| formula | symmetry | case | functional | remark | calculated band-gap energy [eV] | measured |
|---|---|---|---|---|---|---|
| AlBNP | P6̄m2 | - | DFT-LDA | doubtful: the gap is so narrow that the bands may be crossed or inverted | 0.10 | - |
| MnPtGa | P6₃/mmc | (0001)-plane biaxial strain: -0.8% | GGA-PBE | - | 0.00 | - |
| zinc-blende AlP | F-43m | - | GGA-PBE | - | 1.63 | band gap 2.52 eV |
| In2PAs | P-4m2 | - | HSE06 hybrid DFT | - | 0.65 | - |